First-principles data

Q: What does BLYP+U give for K2V2Br5Cl (Amm2) (remark: not the ground state)?
A: The net magnetization is 0.60 μB/atom.

Task: estimate the rVV10 result for Bi3AlS6 (R3m) (on the lattice of Bi3AlSe6) (remark: without LO-TO splitting).
Answer: highest optical phonon frequency at Γ 293 cm⁻¹